Computed values

Within DFT-HSE06, a (110)-oriented film of Ta-Nb-Mo compound Ta4Nb4Mo (thickness t ≈ 14 Å (ordered-cell indices), Ti substitution at the outermost Nb sites) (remark: doubtful) is found to have a work function φ of 4.21 eV. Within SG4, the magnesium yttrium sulfide MgY8S4 (No. 12) is found to have a density of states within about 0.4 eV of the Fermi energy of 0.787 states/eV per atom. Nickel substituting for arsenic in Sc4AsTe3 (No. 65) (sublattice concentration 1/4) was studied in DFT (LDA) (remark: doubtful: it includes the strain energy of another functional's geometry), where its substitutional energy equals 2.57 eV. The (101) surface of SrRhGa (P4/nmm) (3.7 Å film) was studied in DFT-PBEsol (remark: doubtful), where its density of states within about 0.2 eV of the Fermi energy equals 0.508 states/eV per atom.